DFT results

Ca7CrN6 (Pbcn) was studied in r²SCAN, where its ΔEf equals -1.02 eV atom⁻¹.